Calculated properties

Q: What does r2SCAN+rVV10 give for the reaction Ga-O + H2 → Ga-H + H-O of one molecule with one Ga-O bond in amorphous Ga2O3 (at one 1.92 Å bond picked as typical, with the attacked Ga bonded to 5 O, and the leaving O to 3 Ga at angles of 113° and 115° to the bond) (remark: a learned potential made the glass)?
A: The zero-point vibrational energy correction for the pre-reactive complex with respect to the separated molecule and glass is 0.18 eV.

Q: What does r2SCAN+rVV10 give for the reaction Zn-O + H2 → Zn-H + H-O of one molecule with one Zn-O bond in a-ZnSnO₃ (one reaction site chosen for a low transition state: 2.07 Å bond, attacked Zn 4-fold coordinated by O, leaving O linked to 3 Zn and 1 Sn, making angles of 97°, 111° and 125° with the bond) (remark: a learned potential made the glass; other bonds change too; includes a lasting rearrangement of the glass)?
A: The zero-point vibrational energy correction for the pre-reactive complex with respect to the separated molecule and glass is 0.16 eV.

Task: estimate the r2SCAN+rVV10 result for the reaction Te-O + H2O → Te-OH + H-O of one molecule with one Te-O bond in amorphous TeO2 (at one 2.13 Å bond picked for a low transition state, with the attacked Te bonded to 4 O, and the leaving O to 2 Te at an angle of 112° to the bond) (remark: a learned potential made the glass; other bonds change too).
Answer: zero-point vibrational energy correction for the pre-reactive complex with respect to the separated molecule and glass 0.09 eV

Q: What does r2SCAN+rVV10 give for the reaction Si-CH3 + CH3OH → Si-OCH3 + CH4 of one molecule with one Si-CH3 bond in porous OSG low-k dielectric (SiCOH) with Si:CH3 = 3:2 (represented by Si₂₇C₁₈O₄₅H₅₄) (one representative site, d(Si–C) = 1.83 Å, attacked Si bound to 3 O + 1 C, leaving C to 3 H + 1 Si, ∠Si–C–X = 110°, 110°, 112°) (remark: the glass is a bond-switching model)?
A: The zero-point vibrational energy correction for the pre-reactive complex with respect to the separated molecule and glass is 0.03 eV, the ZPE of the transition state minus that of the free gas and the empty glass is -0.09 eV and the ZPE correction to the reaction energy (relative to the free gas and the empty glass, by-product removed to the gas phase) is -0.01 eV.

Q: What does r2SCAN+rVV10 give for the reaction Si-Si + H2 → Si-H + H-Si of one molecule with one Si-Si bond in Si₄₄O₆₆ model of amorphous SiOₓ with x = 1.5 (2.36 Å bond (chosen for low TS and low product), Si attacked with 2 O and 2 Si neighbours, leaving Si with 2 O and 2 Si neighbours at 100°, 101° and 108° to the bond) (remark: the glass is a bond-switching model)?
A: The zero-point vibrational energy correction for the pre-reactive complex with respect to the separated molecule and glass is 0.14 eV and the ZPE correction to the reaction energy (from the gas-phase molecule and pristine glass) is 0.19 eV.

Task: estimate the r2SCAN+rVV10 result for the reaction Si-O + H2S → Si-SH + H-O of one molecule with one Si-O bond in fluorine-doped silicate glass (SiOF) with 7 at% F (Si₃₆F₈O₆₈ supercell) (at one 1.59 Å bond picked as typical, with the attacked Si bonded to 1 F and 3 O, and the leaving O to 2 Si at an angle of 153° to the bond) (remark: the glass is a bond-switching model).
Answer: zero-point vibrational energy correction for the pre-reactive complex with respect to the separated molecule and glass 0.07 eV